First-principles data

With r2SCAN+rVV10 with HSE06 band edges, we obtain for Pt(001) on SrMoO4(112) (scheelite structure) an n-type barrier height of 1.83 eV. With r2SCAN+rVV10 with HSE06 band edges, we obtain for TlI(010) [Cmcm] deposited on SiC2N4(111) [Pn-3m] a valence band offset E_v(TlI) − E_v(SiC2N4) of 1.11 eV. Calculations on a NdTe(100) [Fm-3m]/MoSe2(0001) [P6_3/mmc] stack with r2SCAN+rVV10 (remark: this method failed a lab check: work of separation) yield a work of separation per unit area of 0.49 J m⁻². Calculations on an YF3(010) [Pnma]/TaN(100) [Fm-3m] stack with r2SCAN+rVV10 (remark: this method missed its lab check) yield a bulk static ε_zz of the film material (z along the film normal) of 8.93 and a bulk high-frequency dielectric constant of the film material along the film normal of 2.59. Calculations on In0.25Al0.5Ga0.25As0.625P0.375/Al0.375Ga0.625As0.625P0.375 on GaAs(001) with HSE06 + spin-orbit coupling yield a conduction band offset E_c(Al0.375Ga0.625As0.625P0.375) − E_c(In0.25Al0.5Ga0.25As0.625P0.375) of -0.004 eV, a valence band offset E_v(In0.25Al0.5Ga0.25As0.625P0.375) − E_v(Al0.375Ga0.625As0.625P0.375) of -0.067 eV, a calculated bandgap of In0.25Al0.5Ga0.25As0.625P0.375 of 1.951 eV and a calculated bandgap of Al0.375Ga0.625As0.625P0.375 of 1.879 eV. Calculations on a Ni3Sn4(001) [C2/m]/AlAs(100) [F-43m] stack with r2SCAN+rVV10 (remark: this method failed a lab check: work of separation) yield a work of separation per unit area of 1.28 J m⁻². Calculations on a Fe(110) [Im-3m]/Ti(0001) [P6_3/mmc] stack with r2SCAN+rVV10 yield a work of separation per unit area of 4.93 J m⁻² and a shortest nearest-neighbor distance across the interface of 2.35 Å. Calculations on Al substituting for Si at the NiSi2(001)/Si(001) interface (1.69·10¹⁴ at./cm²) with r²SCAN (remark: the reference site may not be converged; an idealized interface; this method failed its lab check) yield a segregation energy relative to bulk silicon of -1.68 eV, a segregation energy from bulk NiSi2 of 0.21 eV and a partition energy in NiSi2 relative to Si of -1.89 eV. Calculations on a FeAl6(001) [Cmcm] contact to LaOS(111) [Cmce] with r2SCAN+rVV10 with HSE06 band edges (remark: this method failed a lab check: a barrier's change between two metals on one substrate) yield an n-type barrier height of 0.79 eV and a p-type barrier height of 1.72 eV. Calculations on Cu2ZnGeS4(001) [I-42m] deposited on SnO(001) [P4/nmm] with r2SCAN+rVV10 with HSE06 band edges yield a valence band offset E_v(Cu2ZnGeS4) − E_v(SnO) of -0.37 eV and a conduction band offset E_c(Cu2ZnGeS4) − E_c(SnO) of 1.05 eV. Calculations on the InxAl1−xP (x = 0.375)–In0.125Al0.1875Ga0.6875As heterointerface on GaAs(001) with HSE06 + spin-orbit coupling yield a conduction band offset E_c(In0.125Al0.1875Ga0.6875As) − E_c(In0.375Al0.625P) of 0.004 eV, a valence band offset E_v(In0.375Al0.625P) − E_v(In0.125Al0.1875Ga0.6875As) of -0.761 eV, a calculated bandgap of In0.375Al0.625P of 2.141 eV and a calculated bandgap of In0.125Al0.1875Ga0.6875As of 1.384 eV. Calculations on LaScO3/K0.5Na0.5TaO3 on LaScO3(001) with a dielectric-dependent hybrid + spin-orbit coupling yield a valence band offset E_v(LaScO3) − E_v(K0.5Na0.5TaO3) of -0.038 eV, a calculated bandgap of LaScO3 of 6.168 eV and a calculated bandgap of K0.5Na0.5TaO3 of 3.724 eV. Calculations on AgScO2(01-12) [R-3m] deposited on Ca3GeO(121) [Imma] with r2SCAN+rVV10 with HSE06 band edges yield a valence band offset E_v(AgScO2) − E_v(Ca3GeO) of -3.29 eV and a conduction band offset E_c(AgScO2) − E_c(Ca3GeO) of -0.38 eV. With r²SCAN, we obtain for Hf2Ga3/3C-SiC(110) an interfacial energy σ of 2.07 J m⁻². Calculations on Pna21 BiInO3(010) on Pm-3m KMnF3(110) with r2SCAN+rVV10 yield a work of separation per unit area of 1.58 J m⁻², a shortest nearest-neighbor distance across the interface of 2.04 Å and an interfacial dipole of -0.29 eV. Calculations on Sc3RuC4/InAs(100) with r²SCAN yield an interfacial energy σ of -0.28 J m⁻².